First-principles data

DD-RSH-CAM run on rutile TiO2 [P42/mnm, tetragonal], point defect W_Ti finished: photoluminescence linewidth at 300 K for recombination of a valence-band hole with the defect in charge state +1 = 0.76 eV